DFT results

1. Q³ α-cristobalite SiO<sub>2</sub>(101) surface (4.9 SiOH nm⁻²), band of the La-O stretch of OH bonded to La (one mode per cell) at the reacting site after the step La-O-H* + HfCl4 → La-O-HfCl3* + HCl (earlier: LaCp3 binds at O-H and loses Cp as CpH, then H2O replaces the grafted group's Cp with OH, releasing CpH (twice)), cell covering 1.6 square nanometres: rev-vdW-DF2 (remark: not checked against measurements; the product may have lower forms; less sure, as it couples to atoms that were held) out-of-plane IR intensity per cell 38 km/mol
2. Al(CH3CH(CH2)CH3)3 adsorbed on Al-terminated θ-CuAl2(001) precovered with 1.6 Me-amd per nm², 1.83 nm² cell, Me-amd: N,N'-dimethylacetamidinate: optB88-vdW//rev-vdW-DF2 (remark: the same calculation in rev-vdW-DF2 missed its lab check on clean surfaces) adsorption energy ΔE<sub>ads</sub> (exothermic negative) -1.83 eV
3. carbon on the oxygen site with added hydrogen near the interface of a-HfO<sub>2</sub> on a-InGaZnO<sub>4</sub>, 3.1 Å from interface 1 on the amorphous InGaZnO<sub>4</sub> side: HSE06 (remark: one site in one model; includes a wider rearrangement of the stack; the passivant doesn't stay bonded at the defect; not checked against measurements) E<sub>bind</sub> of H (isolated-atom reference, positive = stable against loss of the atom), same charge -1 with and without the atom 4.28 eV
4. Si<sub>0.5</sub>Ge<sub>0.5</sub>(100)(2×1) with one H at each end of every dimer, after taking up 2.4 × 10¹⁴ HCl/cm², recoil ejection of GeH2 from the surface, outward momentum normal to the surface imparted to the entire GeH<sub>2</sub> moiety, attached via 2 Ge–Si bonds with its Ge lying 3.18 Å beneath the topmost atom, 1.22 nm² simulation cell, 0 K: r²SCAN (remark: not checked against measurements) ΔE for removal of neutral GeH<sub>2</sub> to infinity (all atoms frozen) 4.62 eV
5. adsorbed Sb4 cluster on fully H-capped 4H-SiC(0001) (one Si–H bond per top-layer Si), not reacted with the substrate: HSE06+D3(BJ)//r2SCAN+rVV10 (remark: the same calculation in r2SCAN+rVV10 missed its lab check) flat-lying to heaped or upright conversion energy -1.73 eV
6. diamond (C), substitutional Mg impurity, N↑ − N↓ equivalent to 2 μB at q = 0 and 1 μB at q = -1: HISS (remark: such values missed their lab check) PL FWHM (0 K, electron capture, initial charge 0) 0.30 eV, full width at half maximum of the emission band at 0 K for hole capture at charge -1 0.28 eV
7. polar orthorhombic HfO<sub>2</sub> (space group Pca2_1) with 6.25% of the cations replaced by Mg and 6.25% by W, zero stress, single Hf<sub>28</sub>Mg<sub>2</sub>W<sub>2</sub>O<sub>64</sub> SQS, homogeneous polarization switching via Pbcm, O ions crossing the cation planes: r2SCAN+rVV10 V<sub>TS</sub> per cation 32.10 Å3, theoretical energy band gap (at the transition state) 2.82 eV
8. 3C-SiC:Mg (F-43m, [Mg] = 3.0×10²¹ cm⁻³, 6.25% of Si sites), regularly spaced neutral dopants, constrained to the pristine r2SCAN cell, no SO coupling: HSE06 on r2SCAN geometries (remark: not checked against measurements; its carriers are neither clearly free nor bound; the valence band edge is ill-defined) theoretical mean energy of the lowest minority-spin impurity band in the gap above the valence band edge 0.46 eV, theoretical bottom of the lowest minority-spin dopant-induced band in the gap, with respect to the VBM 0.25 eV, theoretical top of the lowest minority-spin impurity band in the gap above the valence band edge 1.10 eV, occupation of the lowest in-gap minority-spin impurity band 93 %, percentage of the lowest minority-spin impurity band in the gap residing on Mg 7 %, weight of the lowest minority-spin in-gap impurity band on the atoms neighboring Mg 52 %